Computed values

formula; symmetry; system; functional; remark; nearest-neighbour Sn–O distance, charge state +2 [Å]; off-centre displacement of the Sn atom at charge +2 [Å]
anatase TiO2; I41/amd, tetragonal; substitutional Sn impurity at the Ti site (Sn_Ti); r2SCAN; this charge state isn't settled; 1.97; 0.07